Computed values

Within r2SCAN+U, CrVO$_{4}$ in C2/m is found to have a magnetization M of 0.5 Bohr magnetons per atom.

Within DFT-r2SCAN, Sc$_{4}$PtTe in Pnma is found to have a magnetization M of 0.0 Bohr magnetons per atom.

cubic perovskite BaSiO$_{3}$ in Pm-3m was studied in DFT-r2SCAN, where its magnetization M equals 0.0 Bohr magnetons per atom.

Within DFT-r2SCAN, Sc2Ti2N3 in C2/m is found to have a magnetization M of 0.2 Bohr magnetons per atom.

Na$_{2}$CoGeO$_{4}$ in Pc was studied in r2SCAN+U (remark: the magnetic order is undecided), where its magnetization M equals 0.4 Bohr magnetons per atom.

Within r2SCAN+U+rVV10, CsTlMnCl$_{4}$ in P4/nmm is found to have a magnetization M of 0.0 Bohr magnetons per atom.

Sn(SCN)$_{2}$ in P-1 was studied in r2SCAN+rVV10, where its magnetization M equals 0.0 Bohr magnetons per atom.

Within DFT-HSE06, PrCO in C2/m (remark: 4f moments left out) is found to have a magnetization M of 0.0 Bohr magnetons per atom.

C14 Laves phase ScRe$_{2}$ was studied in DFT-r2SCAN, where its magnetization M equals 0.0 Bohr magnetons per atom.

LiSc$_{3}$Cu$_{8}$ in R3m was studied in DFT-r2SCAN, where its magnetization M equals 0.0 Bohr magnetons per atom.

CaFeTeO6 in P312 was studied in DFT-r2SCAN, where its magnetization M equals 0.2 Bohr magnetons per atom.

Within DFT-r2SCAN, DyTiSbO$_{6}$ in Pna2$_{1}$ (remark: 4f moments left out) is found to have a magnetization M of 0.0 Bohr magnetons per atom.

BiAlTeCl$_{4}$ in I-4 was studied in DFT-r2SCAN, where its magnetization M equals 0.0 Bohr magnetons per atom.

Ba2CoO4 in Pnma was studied in DFT-r2SCAN, where its magnetization M equals 0.0 Bohr magnetons per atom.

K$_{2}$CuNbSe$_{4}$ in Fddd was studied in HSEsol, where its magnetization M equals 0.0 Bohr magnetons per atom.

Within DFT-r2SCAN, CeTa$_{2}$O$_{6}$ in P4/mmm (remark: the magnetic order is undecided) is found to have a magnetization M of 0.1 Bohr magnetons per atom.

Within DFT-HSE06, ScSbS$_{3}$ in P2$_{1}$/m is found to have a magnetization M of 0.0 Bohr magnetons per atom.

LiCN in Pnma was studied in DFT-r2SCAN, where its magnetization M equals 0.0 Bohr magnetons per atom.

Within DFT-r2SCAN, Ca$_{2}$ZnSi in Amm2 is found to have a magnetization M of 0.0 Bohr magnetons per atom.

Sc3Ir2 in P-3m1 was studied in DFT-r2SCAN, where its magnetization M equals 0.0 Bohr magnetons per atom.

Ba$_{3}$Fe$_{2}$TeO$_{9}$ in P6$_{3}$mc was studied in r2SCAN+U, where its magnetization M equals 0.0 Bohr magnetons per atom.

Ho$_{5}$Tl$_{2}$Sb$_{2}$ in Cmce was studied in DFT-PBEsol (remark: 4f moments left out), where its magnetization M equals 0.0 Bohr magnetons per atom.

Within r2SCAN+rVV10, MgPd$_{2}$Si in Pnma is found to have a magnetization M of 0.0 Bohr magnetons per atom.

GeSbS in P-1 was studied in r2SCAN+rVV10, where its magnetization M equals 0.0 Bohr magnetons per atom.